First-principles data

(110) tetragonal RuPtNi2Al2 surface [P4mm, #99], 9.9 Å thick film; DFT-LDA (remark: doubtful: it includes the strain energy of another functional's geometry); surface energy σ: 2.4 J/m²
(110) tetragonal V2Ir3Zn surface [P4/mmm, #123], 7.9 Å thick film; HSE06 hybrid DFT (remark: doubtful: it includes the strain energy of another functional's geometry); surface energy σ: 2.8 J/m²
Ba7Sb4O [C2/m], (001) surface, 9.7 Å film; HSE06 hybrid DFT; surface energy σ: 0.4 J/m²
(100) orthorhombic La3AlO surface [Cmcm, #63], 3.8 Å thick film; SevenNet-l3i5 (machine-learned potential); surface energy σ: 0.5 J/m²
(100) tetragonal CaPt3P surface [I4mm, #107], 6.0 Å thick film; HSEsol+SOC (remark: doubtful: it includes the strain energy of another functional's geometry); surface energy σ: 1.4 J/m²
(001) Fe3C-type Pt3Si surface, 8.3 Å thick film; PET-OMAD-S (machine-learned potential); surface energy σ: 1.9 J/m²
Zr3CoAl3Sn2 [P-62m], (10-10) surface, 12.1 Å film; HSE06 hybrid DFT (remark: doubtful: it includes the strain energy of another functional's geometry); surface energy σ: 1.2 J/m²
(110) cubic SnCoGe surface [F-43m, #216], 10.4 Å thick film; HSE06 hybrid DFT (remark: doubtful: it includes the strain energy of another functional's geometry); surface energy σ: 1.1 J/m²
(100) monoclinic Fe5O8 surface [C2/m, #12], 14.3 Å thick film; r2SCAN meta-GGA; surface energy σ: 1.1 J/m²
HfVAu4 [P4/mmm], (101) surface, 12.8 Å film; PET-OMat-S (machine-learned potential); surface energy σ: 1.6 J/m²
(101) tetragonal Hf5Ru4Co surface [P4/mmm, #123], 9.4 Å thick film; r2SCAN meta-GGA; surface energy σ: 2.8 J/m²
(010) monoclinic Na2TlAs surface [P21/m, #11], 6.8 Å thick film; DFT (PBEsol); surface energy σ: 0.4 J/m²